DFT results

* Zr$_{3}$Si$_{2}$ in P4/mbm: r²SCAN mean atomic volume 18.7 Å³ per atom
* CuB2AsS2 in I-4m2: HSE06 theoretical minimum direct band gap 1.06 eV
* TaInS$_{2}$ in P6$_{3}$/mmc: r²SCAN E$_{form}$ -1.00 eV per atom
* SnP$_{2}$Se$_{2}$S$_{4}$ in P1: DD-RSH-CAM with spin-orbit coupling theoretical E$_{g}$ 1.84 eV
* M-type TaLuO$_{4}$ in C2/c: r²SCAN density ρ 9.82 g cm⁻³, decomposition energy (negative if stable) -60 meV per atom, cohesion energy 7.46 eV per atom; vs expt.: TaLuO4 (phase not stated): density 9.75 g/cm³
* CsTiF4 in P4/mmm: constrained RPA (on PBEsol's bands without spin) cRPA Hubbard U for the frontier d bands 6.7 eV, on-site exchange interaction J of the frontier d bands in the constrained random-phase approximation 0.48 eV, U/W (cRPA, frontier d bands) 4.95, ratio of the intersite electron-transfer energy cost to the hopping-induced orbital broadening 5.07
* Fe$_{2}$RbTe$_{3}$ in Cmcm: r2SCAN+rVV10 density ρ 5.11 g cm⁻³, decomposition energy (negative if stable) -22 meV per atom, cohesion energy 3.51 eV per atom
* AgCsF$_{2}$ in P4/mmm: r²SCAN theoretical E$_{g}$ 2.78 eV
* MoCaF$_{6}$ in P4$_{2}$/mcm: r2SCAN+U E$_{form}$ -3.31 eV per atom
* Pd$_{2}$RbSb$_{2}$ in I4/mmm: r²SCAN density ρ 6.42 g cm⁻³, cohesion energy 3.29 eV per atom, DOS at the Fermi level 0.49 per eV per atom
* LaVO3 in Imma: r2SCAN+U density ρ 6.53 g cm⁻³
* FeMoNbB$_{2}$ in Cmmm: r²SCAN density ρ 8.10 g cm⁻³, decomposition energy (negative if stable) 7 meV per atom, cohesion energy 6.38 eV per atom, DOS at the Fermi level 0.39 per eV per atom
* ThPaBi in I4/mmm: r2SCAN+rVV10 mean atomic volume 29.5 Å³ per atom
* ReVBr$_{6}$ in P4$_{2}$/m: r2SCAN+U+rVV10 maximum local moment m$_{max}$ 2.38 μB, J$_{s}$ 0.00 T, energy of the lowest non-ferromagnetic order relative to the ferromagnetic state -200 meV per magnetic atom
* BiHf$_{5}$ in P$\bar{6}$2m: r²SCAN E$_{form}$ 0.01 eV per atom
* PbAu$_{3}$Rb$_{3}$Te in R3m: HSE06 theoretical E$_{g}$ 1.07 eV
* CsRbI2 in R-3m: HSE06 theoretical minimum direct band gap 4.80 eV, density ρ 3.51 g cm⁻³, decomposition energy (negative if stable) 2 meV per atom
* La$_{2}$O$_{5}$Se in Cmc2$_{1}$: r²SCAN mean atomic volume 16.1 Å³ per atom
* MnO$_{2}$ in I4/m: r²SCAN O p character of the valence band edge 65 %
* FeSO$_{4}$ in I4$_{1}$/amd: r²SCAN total magnetic moment per atom 0.00 μB/atom
* ScCrF6 in R-3: r²SCAN mean atomic volume 13.4 Å³ per atom
* inverse spinel Ga$_{2}$CuO$_{4}$ in Imma: r²SCAN density ρ 6.20 g cm⁻³, decomposition energy (negative if stable) 32 meV per atom, cohesion energy 4.67 eV per atom; vs expt.: Ga2CuO4 (spinel, Fd-3m): density 6.17 g/cm³ (X-ray density)
* Pd4In3Ga in Pm-3m: r²SCAN E$_{form}$ -0.29 eV per atom
* FeNa$_{2}$S$_{2}$ in Ibam: r²SCAN theoretical minimum direct band gap 1.34 eV